DFT results

1. bare m-HfO<sub>2</sub>(-111) surface, ordered monolayer of the thiol C6H5F9S (R-SH → RS* + H*, R = 1H,1H,2H,2H-perfluorohexyl, H* on a surface anion), molecules packed at 2.29 per nm², 1 to a cell: optB88-vdW on rev-vdW-DF2 geometries (remark: not checked against measurements) energy of reaction per attached molecule starting from the unfunctionalised substrate and the gas (negative if downhill) -2.30 eV
2. H–Si(111) (one H on each surface Si), ordered monolayer of the alkene C12H7F17 (Si-H* + R-CH=CH2 → Si-CH2CH2R*, R = 1H,1H,2H,2H-perfluorodecyl), molecules packed at 2.61 per nm², 1 to a cell: BEEF-vdW on rev-vdW-DF2 geometries (remark: not checked against measurements) energy of reaction per attached molecule starting from the unfunctionalised substrate and the gas (negative if downhill) -2.03 eV
3. clean Au(111), ordered monolayer of the thiol C12H26S (R-SH → RS* + ½ H2, R = dodecyl), molecules packed at 3.92 per nm², 2 to a cell: BEEF-vdW on rev-vdW-DF2 geometries (remark: not checked against measurements; without the metal adatoms that real thiolates bind; without the herringbone reconstruction) energy of reaction per attached molecule starting from the unfunctionalised substrate and the gas (negative if downhill) -0.80 eV
4. clean Mo(110), ordered monolayer of the thiol C11H24S (R-SH → RS* + ½ H2, R = undecyl), molecules packed at 4.09 per nm², 2 to a cell: optB88-vdW on rev-vdW-DF2 geometries (remark: not checked against measurements) energy of reaction per attached molecule starting from the unfunctionalised substrate and the gas (negative if downhill) -3.61 eV
5. clean Cu(100), ordered monolayer of the thiol C2H6S (R-SH → RS* + ½ H2, R = ethyl), molecules packed at 4.51 per nm², 2 to a cell: r2SCAN+rVV10 on rev-vdW-DF2 geometries (remark: not checked against measurements; without the metal adatoms that real thiolates bind) energy of reaction per attached molecule starting from the unfunctionalised substrate and the gas (negative if downhill) -1.79 eV
6. bare α-Al2O3(0001), ordered monolayer of the amine C12H27N (R-NH2 → RNH2*, R = dodecyl), 5.11 molecules per nm², 1 per cell: r2SCAN+rVV10 on rev-vdW-DF2 geometries (remark: not checked against measurements) energy of reaction per attached molecule starting from the unfunctionalised substrate and the gas (negative if downhill) -2.46 eV
7. clean W(110), ordered monolayer of the thiol C7H8S (R-SH → RS* + ½ H2, R = benzyl), molecules packed at 4.72 per nm², 2 to a cell: rev-vdW-DF2 (remark: not checked against measurements) energy of reaction per attached molecule starting from the unfunctionalised substrate and the gas (negative if downhill) -2.79 eV, area-normalized reaction energy with respect to the uncoated substrate and the vapor (negative values favorable) -13.2 eV/nm², work function of the bare surface 5.09 eV
8. bare TiN(100), ordered monolayer of the carboxylic acid C9H18O2 (R-COOH → RCOO* + ½ H2, R = octyl), 3.74 molecules per nm², 1 per cell: optB88-vdW on rev-vdW-DF2 geometries (remark: not checked against measurements) energy of reaction per attached molecule starting from the unfunctionalised substrate and the gas (negative if downhill) -3.31 eV
9. bare m-WO<sub>3</sub>(001) surface, ordered monolayer of the sulfonic acid C18H38O3S (R-SO3H → RSO3* + H*, R = octadecyl, H* on a surface anion), molecules packed at 1.84 per nm², 1 to a cell: optB88-vdW on rev-vdW-DF2 geometries (remark: not checked against measurements; protons moved, so the layer isn't quite the equation's product) energy of reaction per attached molecule starting from the unfunctionalised substrate and the gas (negative if downhill) -3.29 eV
10. bare wurtzite ZnO(10-10), ordered monolayer of the phosphonic acid C18H39O3P (R-PO(OH)2 → RPO3H* + H*, R = octadecyl, H* on a surface anion), 2.98 molecules per nm², 1 per cell: r2SCAN+rVV10 on rev-vdW-DF2 geometries (remark: not checked against measurements) energy of reaction per attached molecule starting from the unfunctionalised substrate and the gas (negative if downhill) -4.87 eV
11. β-phase Si<sub>3</sub>N<sub>4</sub>(0001) (areal densities: OH 6.0 nm⁻², NH 6.0 nm⁻²), ordered monolayer of the silanetriol C8H20O3Si (O-H* + R-Si(OH)3 → O-Si(OH)2R* + H2O, R = octyl), molecules packed at 2 per nm², 1 to a cell: rev-vdW-DF2 (remark: not checked against measurements; the silanes aren't cross-linked) energy of reaction per attached molecule starting from the unfunctionalised substrate and the gas (negative if downhill) -1.19 eV, area-normalized reaction energy with respect to the uncoated substrate and the vapor (negative values favorable) -2.4 eV/nm²
12. clean Co(0001), ordered monolayer of the thiol C2H6S (R-SH → RS* + ½ H2, R = ethyl), molecules packed at 3.81 per nm², 1 to a cell: rev-vdW-DF2 (remark: not checked against measurements) energy of reaction per attached molecule starting from the unfunctionalised substrate and the gas (negative if downhill) -1.81 eV, area-normalized reaction energy with respect to the uncoated substrate and the vapor (negative values favorable) -6.9 eV/nm², work function of the bare surface 5.23 eV